Simulation summary

1. Ge4 Rh6 Zr1 (space group P-6m2), Sn substituting for Ge (6-fold site), 12.5% Sn doping: PBEsol density of electronic states g(E) within roughly 0.4 eV on either side of the Fermi level 0.475 states/eV per atom
2. cubic Laves phase TiCr2: WC density of electronic states g(E) within roughly 0.4 eV on either side of the Fermi level 0.670 states/eV per atom
3. Hf2Ta3V2C7 (space group R3m), P substituting for C (site 3 of 7), 14.3% P: optB88-vdW density of electronic states g(E) within roughly 0.4 eV on either side of the Fermi level 0.467 states/eV per atom
4. Sr3TiAl2O9 (space group P-3m1), In substituting for Al, 1 in 6: PBEsol density of electronic states g(E) within roughly 0.4 eV on either side of the Fermi level 0.607 states/eV per atom
5. In1 Pb3 Zr5 (space group P63/mcm), Na substituting for Zr (7-fold site), 1 in every 20 substituted: HSE06 density of electronic states g(E) within roughly 0.4 eV on either side of the Fermi level 0.537 states/eV per atom
6. Bi2 Ni3 Se2 (space group I213), neutral Ni-on-Se antisite, supercell size: 28 atoms: LDA density of electronic states g(E) within roughly 0.4 eV on either side of the Fermi level 0.513 states/eV per atom
7. Ge11 Sn1 (space group Pmm2), neutral Ge-site vacancy (site 2 of 7), supercell size: 24 atoms: r2SCAN density of electronic states g(E) within roughly 0.4 eV on either side of the Fermi level 0.173 states/eV per atom
8. C6 Ge1 Si5 Sn2 (space group R3m), B substituting for C (site 6 of 6), 5.56% B doping: MS0 density of electronic states g(E) within roughly 0.4 eV on either side of the Fermi level 0.065 states/eV per atom
9. Mn3Fe4Pd3Ni4 (space group P4mm), Cu substituting for Ni (site 4 of 4), 12.5% Cu: PBEsol density of electronic states g(E) within roughly 0.4 eV on either side of the Fermi level 0.937 states/eV per atom, spin polarization ratio near the Fermi energy -41.07 %, total spin magnetic moment of the cell 50.43 μB, maximum site-projected spin moment 3.674 μB
10. TaW2SnS8 (space group Imm2): LDA density of electronic states g(E) within roughly 0.4 eV on either side of the Fermi level 0.242 states/eV per atom
11. In1 N1 Ni3 (space group Pm-3m), Al substituting for In, 1 in every 8 substituted: r2SCAN+SOC density of electronic states g(E) within roughly 0.4 eV on either side of the Fermi level 0.386 states/eV per atom
12. Ti3Nb2CN4 (space group I4mm): mTASK density of electronic states g(E) within roughly 0.4 eV on either side of the Fermi level 0.350 states/eV per atom